Compound, Symmetry, Case, Method, Remark, Result
orthorhombic Ca2Cu, Pnma, "r²SCAN geometry, b < a < c setting", hybrid DFT (HSE06), "without dispersion, so weakly bound layers or chains may lie too far apart", "specific Sharvin conductance, (111) plane 0.423 ×10¹⁵ S/m²"
hexagonal Mg3Pd, P63/mmc, r2SCAN lattice parameters and atomic positions, DFT (r2SCAN), -, "specific Sharvin conductance, (0001) plane 0.796 ×10¹⁵ S/m²; specific Sharvin conductance, (10-10) plane 0.740 ×10¹⁵ S/m²; specific Sharvin conductance, (11-20) plane 0.720 ×10¹⁵ S/m²; specific Sharvin conductance, (10-11) plane 0.776 ×10¹⁵ S/m²"
C15 Al2Y, -, r2SCAN lattice parameters and atomic positions, LAK, -, "specific Sharvin conductance, (001) plane 0.406 ×10¹⁵ S/m²; specific Sharvin conductance, (110) plane 0.414 ×10¹⁵ S/m²; specific Sharvin conductance, (111) plane 0.410 ×10¹⁵ S/m²"
cubic LuRh, Pm-3m, r2SCAN lattice parameters and atomic positions, hybrid DFT (HSE06), -, "specific Sharvin conductance, (001) plane 0.443 ×10¹⁵ S/m²; specific Sharvin conductance, (110) plane 0.469 ×10¹⁵ S/m²; specific Sharvin conductance, (111) plane 0.475 ×10¹⁵ S/m²"
hexagonal YRh3B2, P6/mmm, r2SCAN lattice parameters and atomic positions, hybrid DFT (HSE06), -, "specific Sharvin conductance, (0001) plane 0.982 ×10¹⁵ S/m²; specific Sharvin conductance, (10-10) plane 0.330 ×10¹⁵ S/m²; specific Sharvin conductance, (11-20) plane 0.335 ×10¹⁵ S/m²; specific Sharvin conductance, (10-11) plane 0.840 ×10¹⁵ S/m²"
cubic Pt3In7, Im-3m, r2SCAN lattice parameters and atomic positions, DFT (r2SCAN), -, "specific Sharvin conductance, (001) plane 0.376 ×10¹⁵ S/m²; specific Sharvin conductance, (110) plane 0.348 ×10¹⁵ S/m²; specific Sharvin conductance, (111) plane 0.353 ×10¹⁵ S/m²"
orthorhombic ZrIr, Cmcm, -, RPBE, not checked against measurements, "specific Sharvin conductance, (111) plane 0.542 ×10¹⁵ S/m²; mean ballistic G/A, averaged over all planes 0.432 ×10¹⁵ S/m²"
high-temperature LaIr2Si2, -, r2SCAN lattice parameters and atomic positions, r2SCAN with spin–orbit coupling, -, "specific Sharvin conductance, (001) plane 0.165 ×10¹⁵ S/m²; specific Sharvin conductance, (100) plane 0.549 ×10¹⁵ S/m²; specific Sharvin conductance, (110) plane 0.543 ×10¹⁵ S/m²; specific Sharvin conductance, (101) plane 0.517 ×10¹⁵ S/m²; specific Sharvin conductance, (111) plane 0.523 ×10¹⁵ S/m²"
cubic Laves phase LaOs2, -, r2SCAN lattice parameters and atomic positions, DFT (PBEsol), -, "specific Sharvin conductance, (001) plane 0.701 ×10¹⁵ S/m²; specific Sharvin conductance, (110) plane 0.693 ×10¹⁵ S/m²; specific Sharvin conductance, (111) plane 0.695 ×10¹⁵ S/m²"
tetragonal Mg2Ga5, I4/mmm, r2SCAN lattice parameters and atomic positions, hybrid DFT (HSE06), -, "specific Sharvin conductance, (001) plane 0.287 ×10¹⁵ S/m²; specific Sharvin conductance, (100) plane 0.422 ×10¹⁵ S/m²; specific Sharvin conductance, (110) plane 0.413 ×10¹⁵ S/m²; specific Sharvin conductance, (101) plane 0.350 ×10¹⁵ S/m²; specific Sharvin conductance, (111) plane 0.372 ×10¹⁵ S/m²"
CrB-type yttrium monosilicide, Cmcm, "r²SCAN meta-GGA geometry, axes labelled b, a, c from longest to shortest", LAK, -, "specific Sharvin conductance, (111) plane 0.514 ×10¹⁵ S/m²"
Lu3Cu3Ga8, Immm, "r2SCAN structure, axes a < b < c", DFT (PBEsol), -, "specific Sharvin conductance, (001) plane 0.245 ×10¹⁵ S/m²; specific Sharvin conductance, (100) plane 0.332 ×10¹⁵ S/m²; specific Sharvin conductance, (010) plane 0.340 ×10¹⁵ S/m²; specific Sharvin conductance, (110) plane 0.329 ×10¹⁵ S/m²; specific Sharvin conductance, (101) plane 0.325 ×10¹⁵ S/m²; specific Sharvin conductance, (011) plane 0.333 ×10¹⁵ S/m²"